Relaxed structures from a DFT study of O on C's site next to Sn on C's site in C (Fd-3m)

They can include metastable forms and reference structures, such as a clean host or a free molecule. Learned potentials proposed many of the starting structures, and made any amorphous part.

A periodic cell (C254OSn, charge +1, net moment 1 μB), relaxed in DD-r2SCAN (17.3% exact exchange):
256
Lattice="-7.0913 7.0913 7.0913 7.0913 -7.0913 7.0913 7.0913 7.0913 -7.0913" pbc="T T T"
C 7.088 5.32 -5.316
C 5.319 7.091 -5.319
C 6.202 4.432 -4.431
C 4.434 6.205 -4.433
C 6.2 7.981 -4.433
C 7.084 3.547 -3.542
C 5.317 5.317 -3.547
C 3.553 7.097 -3.548
C 7.08 7.1 -3.547
C 2.659 2.66 -2.659
C 4.431 4.426 -2.666
C 2.671 6.213 -2.663
C 6.2 6.206 -2.661
C 4.435 7.978 -2.662
C 2.662 9.749 -2.66
C 9.69 2.683 -2.597
C 7.96 4.439 -2.65
C 7.085 1.773 -1.771
C 5.315 3.539 -1.777
C 1.781 3.552 -1.772
C 3.548 5.308 -1.786
C 7.081 5.32 -1.769
C 5.317 7.086 -1.779
C 3.546 8.861 -1.778
C 1.775 10.63 -1.772
C 8.819 3.547 -1.725
C 2.656 0.887 -0.888
C 6.203 0.89 -0.891
C 0.9 2.664 -0.871
C 4.429 2.655 -0.889
C 7.955 2.659 -0.864
C 2.662 4.428 -0.889
C 6.199 4.421 -0.89
C 0.888 6.213 -0.884
C 4.43 6.179 -0.91
C 7.974 6.205 -0.884
C 2.656 7.97 -0.9
C 6.205 7.974 -0.892
C 0.885 13.293 -0.886
C 3.544 0.004 -0.004
C 7.097 0.012 -0.007
C 1.776 1.773 0.005
C 5.316 1.772 -0.002
C 8.867 1.775 0
C 3.544 3.537 -0.003
C 7.079 3.538 0.01
C 0 3.552 0.01
C 1.768 5.309 -0.004
C 5.314 5.294 -0.015
C 8.858 5.322 0.012
C 3.543 7.045 -0.042
C 7.086 7.083 -0.002
C 1.745 8.86 -0.026
C 5.319 8.861 -0.014
C -0.001 10.63 0.004
C 4.412 7.911 0.83
C 2.659 -0.884 0.888
C 6.217 -0.86 0.876
C 9.757 -0.884 0.888
C 0.884 0.887 0.884
C 4.43 0.89 0.884
C 7.986 0.892 0.884
C 11.525 0.886 0.887
C -0.887 2.66 0.888
C 2.659 2.655 0.888
C 6.199 2.655 0.89
C 9.754 2.659 0.887
C 0.882 4.428 0.891
C 4.429 4.415 0.881
C 7.976 4.422 0.89
C -0.892 6.213 0.899
C 2.649 6.181 0.878
C 6.206 6.166 0.864
C 0.871 7.97 0.884
C -0.889 9.749 0.891
C 2.626 9.723 0.855
C 0.887 11.521 0.89
C 3.402 8.678 1.63
C 5.31 7.018 1.735
C 3.552 -1.759 1.781
C 10.64 -1.774 1.774
C 7.144 -1.71 1.767
C 1.768 0.004 1.773
C 5.321 0.012 1.769
C 8.882 0.018 1.772
C -0.003 1.772 1.772
C 3.544 1.772 1.772
C 7.094 1.774 1.772
C 10.642 1.776 1.773
C -1.776 3.544 1.775
C 1.768 3.537 1.772
C 5.315 3.534 1.773
C 8.867 3.54 1.774
C -0.014 5.308 1.777
C 3.535 5.29 1.764
C 7.095 5.295 1.77
C 1.729 7.045 1.772
C -1.776 7.097 1.782
C -0.006 8.861 1.775
C -1.774 10.633 1.778
C 1.768 10.632 1.783
C 6.283 -2.567 2.632
C 4.421 6.156 2.65
C 6.254 7.799 2.615
C 2.602 7.911 2.64
C 9.755 -2.655 2.661
C 2.616 -2.61 2.69
C 0.867 -0.868 2.662
C 4.433 -0.867 2.661
C 8.009 -0.85 2.655
C 2.655 0.89 2.659
C 6.207 0.893 2.658
C 9.761 0.895 2.658
C -2.658 2.659 2.659
C 0.882 2.655 2.658
C 4.43 2.654 2.659
C 7.981 2.656 2.659
C -0.894 4.426 2.66
C 2.652 4.415 2.657
C 6.206 4.414 2.658
C 9.758 4.422 2.661
C -2.661 6.205 2.663
C 0.861 6.179 2.659
C 8.005 6.165 2.658
C -0.891 7.978 2.663
C 0.878 9.749 2.663
C -2.661 9.75 2.662
C 7.128 -3.485 3.546
C 5.321 -1.737 3.549
C 8.886 -1.749 3.543
C 3.54 0.012 3.55
C 7.099 0.015 3.544
C -1.774 1.774 3.544
C 1.769 1.772 3.544
C 5.317 1.774 3.545
C 8.869 1.775 3.545
C -3.542 3.542 3.545
C -0.006 3.539 3.544
C 3.544 3.534 3.543
C 7.094 3.536 3.546
C -1.776 5.317 3.546
C 1.757 5.294 3.543
C 5.317 5.288 3.546
C 8.878 5.298 3.547
C 3.506 7.018 3.538
C 7.134 7.02 3.538
C -3.548 7.091 3.547
C -0.008 7.086 3.545
C -1.776 8.865 3.546
C 1.757 8.861 3.548
C -3.545 10.635 3.544
C 1.736 -1.734 3.552
O 5.41 8.367 3.639
C 3.369 -3.356 3.764
C 8.011 -2.618 4.436
C 2.648 -0.86 4.445
C 6.209 -0.866 4.438
C 0.88 0.891 4.431
C 4.43 0.893 4.436
C 7.979 0.892 4.43
C -0.888 2.658 4.429
C 2.661 2.655 4.428
C 6.202 2.654 4.431
C -2.66 4.432 4.431
C 0.881 4.421 4.428
C 4.43 4.414 4.434
C 7.983 4.419 4.434
C -0.89 6.206 4.429
C 2.635 6.166 4.435
C 6.21 6.162 4.438
C -2.661 7.981 4.428
C 0.88 7.974 4.434
C -0.891 9.749 4.431
C 4.403 -2.567 4.511
C 4.386 7.799 4.483
C 6.345 -4.216 4.574
C 7.092 -5.291 5.321
C 7.097 -1.751 5.326
C 1.764 0.012 5.325
C 5.316 0.015 5.327
C 8.865 0.002 5.312
C 0.001 1.773 5.313
C 3.543 1.774 5.322
C 7.085 1.774 5.314
C -1.771 3.547 5.313
C 1.782 3.538 5.307
C 5.318 3.536 5.322
C -3.545 5.32 5.317
C 0.002 5.32 5.31
C 3.541 5.295 5.324
C 7.097 5.298 5.325
C -1.775 7.1 5.309
C 1.77 7.083 5.315
C -3.548 8.863 5.317
C 3.556 8.865 5.314
C 5.318 -3.485 5.356
C 3.538 -1.71 5.372
C 5.309 7.02 5.362
C 4.443 -4.426 6.207
C 2.649 -2.646 6.227
C 6.208 -2.618 6.24
C 4.427 -0.85 6.238
C 2.655 0.892 6.214
C 6.202 0.892 6.208
C -2.657 2.658 6.198
C 0.907 2.659 6.184
C 4.43 2.656 6.21
C 7.965 2.654 6.194
C -4.43 4.43 6.207
C -0.878 4.439 6.188
C 2.661 4.422 6.205
C 6.205 4.419 6.212
C -2.658 6.223 6.187
C 0.888 6.205 6.203
C 4.429 6.165 6.233
C 2.664 7.966 6.204
C 6.194 7.981 6.2
C 0.047 3.547 7.048
C 5.318 -5.318 7.092
C 3.544 -3.541 7.096
C 5.315 -1.749 7.114
C 3.544 0.018 7.111
C 7.084 0.002 7.094
C 1.772 1.775 7.095
C 5.316 1.775 7.097
C -3.537 3.541 7.088
C 3.545 3.54 7.096
C -5.316 5.316 7.095
C 1.784 5.322 7.087
C 5.318 5.298 7.107
C -1.768 5.358 7.056
C 3.55 7.083 7.097
C 7.089 7.091 7.087
C -0.825 2.683 7.919
C -2.63 4.481 7.936
C 4.432 -2.655 7.984
C 2.659 -0.884 7.985
C 0.884 0.875 7.984
C 4.429 0.895 7.99
C 2.658 2.659 7.983
C 0.907 4.445 7.969
C 4.433 4.422 7.987
C 6.203 6.202 7.978
C -1.556 3.735 8.689
C 3.545 -1.774 8.869
C 1.777 -0.008 8.87
C -0.006 1.774 8.876
C 3.544 1.776 8.871
C 1.776 3.55 8.864
C 2.658 0.886 9.754
Sn -2.571 2.662 9.84
C 0.887 2.665 9.762
C 1.772 1.774 10.638
C 2.658 -0.889 11.523
C 0.88 0.89 11.514
C 1.767 0 12.409

A periodic cell (C254OSn), relaxed in DD-r2SCAN (17.3% exact exchange):
256
Lattice="-7.0913 7.0913 7.0913 7.0913 -7.0913 7.0913 7.0913 7.0913 -7.0913" pbc="T T T"
C 7.09 5.32 -5.316
C 6.204 4.431 -4.43
C 4.435 6.206 -4.433
C 6.199 7.981 -4.434
C 7.088 3.547 -3.542
C 5.317 5.317 -3.547
C 3.556 7.099 -3.546
C 7.079 7.101 -3.548
C 4.43 4.426 -2.665
C 7.963 4.439 -2.652
C 2.674 6.218 -2.662
C 6.2 6.205 -2.661
C 4.437 7.979 -2.66
C 2.666 9.747 -2.657
C 9.699 2.686 -2.608
C 7.087 1.772 -1.773
C 5.315 3.536 -1.78
C 3.548 5.31 -1.783
C 7.082 5.317 -1.771
C 1.779 7.097 -1.773
C 5.317 7.086 -1.776
C 3.55 8.861 -1.772
C 1.781 10.627 -1.767
C 8.826 3.546 -1.729
C 4.427 2.653 -0.893
C 7.96 2.658 -0.869
C 2.657 4.427 -0.891
C 6.199 4.414 -0.895
C 0.889 6.217 -0.882
C 4.431 6.181 -0.905
C 7.974 6.204 -0.884
C 2.663 7.972 -0.89
C 6.204 7.973 -0.888
C 0.886 9.744 -0.885
C 7.096 0.014 -0.01
C 1.761 1.775 -0.011
C 5.314 1.771 -0.005
C 8.871 1.774 -0.004
C 3.54 3.534 -0.008
C 7.081 3.534 0.006
C 1.768 5.311 -0.003
C 5.315 5.284 -0.022
C 8.859 5.32 0.011
C -0.002 7.097 0.007
C 3.548 7.054 -0.028
C 7.085 7.079 -0.001
C 1.766 8.861 -0.005
C 0.004 10.627 0.009
C 2.658 -0.882 0.887
C 6.217 -0.855 0.873
C 9.757 -0.885 0.888
C 0.878 0.888 0.877
C 4.427 0.891 0.88
C 7.989 0.892 0.881
C 11.526 0.886 0.883
C 2.65 2.653 0.879
C 6.2 2.652 0.887
C 9.758 2.658 0.883
C 0.88 4.427 0.886
C 4.426 4.407 0.876
C 7.979 4.416 0.887
C 6.206 6.146 0.852
C -0.891 6.218 0.903
C 2.652 6.182 0.881
C 4.423 7.919 0.853
C 0.881 7.972 0.891
C -0.885 9.747 0.895
C 2.659 9.727 0.887
C 0.892 11.519 0.893
C 5.316 6.985 1.715
C 3.467 8.717 1.696
C 3.551 -1.757 1.78
C 10.64 -1.775 1.775
C 7.143 -1.701 1.762
C 1.765 0.005 1.769
C 5.32 0.015 1.767
C 8.884 0.02 1.772
C 12.41 -0.001 1.77
C -0.006 1.771 1.767
C 3.539 1.771 1.767
C 7.096 1.773 1.77
C 10.645 1.775 1.771
C 1.763 3.534 1.768
C 5.314 3.528 1.77
C 8.871 3.536 1.772
C -0.012 5.31 1.776
C 3.533 5.279 1.761
C 7.099 5.283 1.766
C -1.775 7.099 1.785
C 1.744 7.054 1.777
C 0 8.861 1.779
C -1.774 10.63 1.782
C 1.779 10.634 1.789
C 6.287 -2.552 2.621
C 4.415 6.135 2.644
C 6.248 7.737 2.612
C 9.754 -2.653 2.663
C 2.622 -2.609 2.689
C 0.866 -0.866 2.662
C 4.432 -0.863 2.66
C 8.011 -0.845 2.655
C 2.652 0.891 2.656
C 6.208 0.894 2.658
C 9.764 0.896 2.657
C -2.655 2.658 2.658
C 0.878 2.653 2.655
C 4.428 2.65 2.656
C 7.984 2.653 2.659
C -0.894 4.426 2.659
C 2.647 4.407 2.655
C 6.207 4.405 2.657
C 9.763 4.417 2.661
C 8.014 6.149 2.657
C -2.661 6.206 2.663
C 0.867 6.181 2.659
C 2.624 7.919 2.651
C -0.889 7.979 2.666
C -2.662 9.749 2.665
C 0.886 9.749 2.665
C 1.737 -1.731 3.549
C 5.319 -1.726 3.548
C 8.89 -1.74 3.547
C 3.539 0.015 3.549
C 7.101 0.018 3.546
C -1.773 1.773 3.544
C 1.766 1.771 3.543
C 5.317 1.773 3.546
C 8.872 1.774 3.547
C -3.538 3.539 3.546
C -0.009 3.536 3.544
C 3.541 3.528 3.543
C 7.097 3.531 3.547
C -1.776 5.317 3.546
C 1.749 5.284 3.544
C 5.317 5.275 3.546
C 8.884 5.288 3.546
C 3.487 6.985 3.545
C 7.147 6.991 3.533
C -0.005 7.086 3.546
C -1.776 8.864 3.547
C 1.766 8.861 3.55
C 7.133 -3.453 3.56
O 5.365 8.159 3.594
C 3.367 -3.35 3.745
C 9.744 -4.431 4.431
C 8.013 -2.606 4.431
C 2.644 -0.855 4.445
C 6.21 -0.861 4.439
C 0.877 0.891 4.432
C 4.429 0.894 4.437
C 7.983 0.893 4.434
C -0.89 2.656 4.431
C 2.658 2.652 4.428
C 6.205 2.651 4.434
C -2.659 4.431 4.432
C 0.876 4.414 4.428
C 4.428 4.405 4.436
C 7.988 4.411 4.437
C 2.623 6.146 4.435
C 6.215 6.141 4.444
C -0.889 6.205 4.429
C -2.663 7.981 4.427
C 0.884 7.973 4.433
C -0.889 9.748 4.43
C 6.241 -4.218 4.47
C 4.393 -2.552 4.516
C 4.383 7.737 4.476
C 8.863 -3.536 5.313
C 7.099 -1.743 5.327
C 1.762 0.014 5.325
C 5.317 0.018 5.329
C -0.002 1.772 5.316
C 3.541 1.773 5.324
C 7.092 1.773 5.321
C -1.771 3.547 5.316
C 1.778 3.534 5.31
C 5.319 3.531 5.325
C -3.545 5.32 5.318
C 0 5.317 5.311
C 3.537 5.283 5.327
C 7.099 5.286 5.328
C -1.776 7.101 5.307
C 1.77 7.079 5.314
C -3.553 8.863 5.313
C 3.569 8.862 5.301
C 5.332 -3.453 5.362
C 3.534 -1.701 5.372
C 5.304 6.991 5.376
C 4.45 -4.417 6.198
C 7.963 -4.428 6.191
C 2.65 -2.644 6.225
C 6.202 -2.606 6.241
C 4.426 -0.845 6.24
C 2.652 0.892 6.217
C 6.205 0.893 6.212
C -2.655 2.658 6.206
C 0.903 2.658 6.188
C 4.43 2.653 6.213
C -4.426 4.428 6.211
C -0.88 4.439 6.192
C 2.658 4.416 6.207
C 6.208 4.411 6.217
C 4.428 6.149 6.242
C -2.658 6.225 6.186
C 0.887 6.204 6.203
C 7.975 6.198 6.204
C -4.443 7.979 6.198
C -0.888 7.982 6.197
C 2.672 7.965 6.197
C 6.183 7.978 6.185
C 5.317 -5.316 7.083
C 3.547 -3.54 7.091
C 7.084 -3.536 7.091
C 5.318 -1.74 7.118
C 3.543 0.02 7.112
C -1.77 1.77 7.086
C 1.767 1.774 7.1
C 5.318 1.774 7.101
C -3.531 3.543 7.099
C 0.042 3.546 7.054
C 3.543 3.536 7.1
C -5.316 5.315 7.095
C 1.783 5.32 7.087
C 5.318 5.288 7.112
C -1.771 5.36 7.057
C -3.551 7.097 7.085
C 3.551 7.079 7.097
C 7.085 7.091 7.079
C -0.836 2.686 7.928
C -2.631 4.482 7.942
C 6.202 -4.431 7.973
C 4.434 -2.653 7.982
C 2.66 -0.885 7.985
C 0.877 0.873 7.991
C 4.429 0.896 7.993
C 2.655 2.658 7.987
C 0.905 4.447 7.97
C 4.433 4.417 7.991
C 6.202 6.2 7.977
C -1.575 3.742 8.687
C 5.316 -3.547 8.863
C 3.547 -1.775 8.869
C 1.777 -0.012 8.871
C -0.019 1.771 8.889
C 3.542 1.775 8.873
C 1.771 3.551 8.867
C 2.654 0.886 9.755
C 0.878 2.675 9.77
Sn -2.413 2.667 9.998
C 3.542 -0.001 10.639
C 1.764 1.775 10.636
C 3.543 3.544 10.636
C 2.657 -0.891 11.522
C 0.865 0.887 11.503
C 1.76 0 12.404
C -0.045 1.81 12.366

A periodic cell (C254OSn, charge -1, net moment 1 μB), relaxed in DD-r2SCAN (17.3% exact exchange):
256
Lattice="-7.0913 7.0913 7.0913 7.0913 -7.0913 7.0913 7.0913 7.0913 -7.0913" pbc="T T T"
C 5.318 7.097 -5.316
C 9.735 4.441 -4.44
C 4.429 6.206 -4.428
C 6.175 7.996 -4.363
C 4.431 9.745 -4.427
C 7.802 6.067 -4.287
C 5.301 5.312 -3.535
C 8.834 5.299 -3.52
C 3.541 7.093 -3.541
C 7.022 7.062 -3.465
C 5.287 8.861 -3.505
C 9.746 2.661 -2.66
C 4.424 4.43 -2.657
C 7.976 4.41 -2.633
C 6.162 6.2 -2.604
C 4.41 7.979 -2.634
C 7.093 1.772 -1.773
C 5.324 3.548 -1.774
C 8.861 3.534 -1.761
C 3.543 5.326 -1.771
C 7.084 5.312 -1.752
C 3.532 8.86 -1.763
C 5.292 7.091 -1.741
C 9.748 0.887 -0.888
C 0.923 2.687 -0.915
C 4.448 2.667 -0.893
C 7.981 2.653 -0.881
C 2.665 4.448 -0.891
C 6.207 4.431 -0.877
C 0.885 6.202 -0.886
C 4.421 6.211 -0.871
C 2.65 7.977 -0.88
C 6.199 7.98 -0.873
C 4.427 9.749 -0.882
C 2.652 11.492 -0.922
C 2.004 1.971 -0.171
C 1.77 12.367 -0.058
C 7.093 0.005 0.003
C 12.42 1.738 -0.005
C 5.327 1.777 -0.003
C 8.865 1.77 0.002
C 0.024 3.522 0.012
C 7.096 3.543 0.002
C 3.583 3.588 0.002
C 1.773 5.32 0.001
C 5.326 5.331 0.005
C 0.002 7.088 0.003
C 3.536 7.093 0.008
C 1.767 8.862 0.001
C 5.314 8.866 0.006
C 3.541 10.631 -0.006
O 0.603 0.789 0.162
C 6.205 -0.883 0.886
C 9.747 -0.883 0.89
C 4.446 0.894 0.889
C 7.979 0.886 0.886
C 11.523 0.88 0.886
C -0.843 2.619 0.921
C 2.711 2.71 0.893
C 6.214 2.662 0.885
C 9.755 2.655 0.885
C 0.893 4.429 0.894
C 7.983 4.43 0.885
C 4.455 4.458 0.887
C -0.884 6.199 0.887
C 2.654 6.208 0.888
C 6.21 6.212 0.886
C 0.883 7.976 0.885
C 4.426 7.981 0.888
C 2.654 9.75 0.884
C 0.878 11.512 0.882
Sn 1.522 0.321 1.672
C 7.088 -1.769 1.773
C 10.633 -1.772 1.773
C 5.321 0.005 1.773
C 8.863 0.002 1.773
C 3.619 1.844 1.807
C 7.096 1.769 1.769
C 10.639 1.769 1.773
C -1.764 3.534 1.772
C 8.869 3.541 1.768
C 1.775 3.561 1.793
C 5.348 3.571 1.772
C 0.001 5.316 1.775
C 3.546 5.327 1.771
C 7.1 5.323 1.768
C -1.77 7.087 1.77
C 1.766 7.093 1.769
C 5.315 7.095 1.769
C 0 8.861 1.77
C 3.538 8.867 1.769
C 1.765 10.636 1.77
C -0.058 12.36 1.787
C -0.035 1.848 1.977
C 7.98 2.648 2.648
C 6.219 4.438 2.647
C 4.424 6.208 2.649
C 2.646 7.979 2.648
C 6.2 -2.656 2.656
C 9.748 -2.656 2.656
C 4.423 -0.872 2.653
C 7.977 -0.882 2.656
C 6.21 0.887 2.661
C 9.75 0.883 2.657
C 0.878 2.716 2.746
C 4.483 2.708 2.665
C -0.883 4.435 2.668
C 2.663 4.444 2.668
C 9.754 4.427 2.653
C 0.886 6.207 2.658
C -0.882 7.976 2.652
C 6.2 7.979 2.652
C 0.882 9.748 2.658
C 4.425 9.755 2.653
C -0.927 11.487 2.657
C 2.831 1.089 2.834
C 3.538 -3.539 3.541
C 5.311 -1.768 3.542
C 8.861 -1.765 3.538
C 7.092 -0.001 3.546
C 8.865 1.764 3.539
C 7.097 3.53 3.524
C 10.637 3.541 3.541
C -1.77 5.319 3.543
C 5.313 5.315 3.525
C 8.866 5.31 3.531
C 0.004 7.092 3.54
C 3.523 7.095 3.524
C 7.086 7.086 3.531
C -1.766 8.86 3.533
C 1.769 8.865 3.543
C 5.308 8.865 3.533
C -0.008 10.626 3.549
C 3.574 0.032 3.58
C 5.336 1.78 3.554
C 1.811 1.855 3.64
C 0.005 3.589 3.597
C 3.556 3.567 3.56
C 1.769 5.328 3.553
C 4.429 -2.658 4.43
C 7.979 -2.646 4.416
C 2.651 -0.876 4.435
C 6.204 -0.888 4.435
C 9.747 -0.884 4.431
C 7.978 0.882 4.431
C 9.748 2.646 4.423
C 6.213 2.654 4.431
C -2.658 4.43 4.427
C 4.432 4.439 4.433
C 7.975 4.398 4.392
C -0.877 6.209 4.425
C 2.65 6.21 4.428
C 6.185 6.187 4.392
C -2.639 7.977 4.407
C 0.886 7.979 4.43
C 4.394 7.973 4.392
C -0.885 9.746 4.431
C 0.887 0.891 4.465
C 4.462 0.888 4.466
C -0.893 2.669 4.455
C 2.668 2.71 4.497
C 0.884 4.462 4.465
C 7.077 5.256 5.248
C 5.245 7.074 5.242
C 5.322 -3.552 5.319
C 8.865 -3.517 5.287
C 3.544 -1.771 5.317
C 7.092 -1.777 5.318
C 1.772 0.003 5.333
C 5.334 0 5.335
C 8.861 -0.002 5.32
C -0.004 1.779 5.337
C 3.555 1.781 5.345
C 7.094 1.768 5.32
C -1.777 3.549 5.329
C 5.314 3.536 5.316
C 8.863 3.522 5.293
C -3.543 5.314 5.303
C 0.002 5.335 5.333
C 3.531 5.318 5.318
C -1.754 7.091 5.298
C 1.77 7.096 5.319
C -3.51 8.864 5.278
C 3.541 8.862 5.311
C 1.773 3.576 5.356
C 7.937 6.106 6.1
C 6.093 7.918 6.09
C 4.441 -4.442 6.206
C 2.662 -2.663 6.206
C 6.214 -2.675 6.211
C 0.887 -0.888 6.214
C 4.437 -0.891 6.208
C 2.662 0.887 6.217
C 6.212 0.882 6.213
C 0.885 2.667 6.22
C 4.434 2.657 6.217
C 7.976 2.651 6.199
C -0.886 4.437 6.211
C 2.651 4.444 6.223
C 6.194 4.41 6.188
C -2.629 6.209 6.172
C 0.885 6.215 6.214
C 4.404 6.195 6.187
C -4.382 7.995 6.159
C -0.881 7.979 6.201
C 6.925 6.929 6.852
C -3.506 7.08 7.042
C 3.553 -3.552 7.091
C 1.777 -1.776 7.093
C 5.324 -1.783 7.093
C 0.001 0.003 7.097
C 3.549 -0.004 7.095
C 1.771 1.773 7.099
C 5.321 1.768 7.096
C -0.002 3.549 7.099
C 3.536 3.542 7.099
C 7.085 3.536 7.086
C -1.768 5.321 7.087
C 1.77 5.328 7.102
C 5.286 5.292 7.079
C 3.54 7.089 7.089
C -4.35 6.118 7.83
C 4.439 -2.668 7.98
C 2.663 -0.891 7.978
C 0.887 0.887 7.98
C 4.433 0.881 7.979
C -0.887 2.659 7.981
C 2.654 2.656 7.981
C 6.2 2.651 7.978
C -2.652 4.424 7.976
C 0.883 4.436 7.983
C 4.414 4.418 7.976
C 6.161 6.167 7.956
C -3.547 5.317 8.836
C 3.55 -1.779 8.861
C 1.775 -0.002 8.862
C -0.001 1.773 8.863
C 3.54 1.765 8.864
C -1.772 3.544 8.86
C 1.77 3.547 8.865
C 5.296 3.524 8.864
C 0.889 -0.888 9.741
C 4.434 -0.89 9.746
C 2.658 0.883 9.746
C 4.423 2.648 9.744
C 0.884 2.661 9.748
C 3.549 -0.003 10.626
C 1.771 1.771 10.629
C -0.003 3.55 10.631
C 3.543 3.545 10.63
C 2.66 -0.89 11.51
C 0.881 0.88 11.509
C -0.888 2.657 11.514
C 2.664 2.663 11.506
C 1.763 -0.01 12.388
C -0.008 1.757 12.389
